Computed values

1T-CrTe2 in P-3m1, sheet, 4 layers | optB88-vdW | net magnetic moment: 0.82 μB per atom